DFT results

| formula | symmetry | experiment | functional | computed energy gap [eV] |
|---|---|---|---|---|
| Sr2Ta2O7 (strontium pyrotantalate) | No. 12 | Sr2Ta2O7 (Cmcm): band gap 4.6 eV (powder) | B1WC | 5.95 |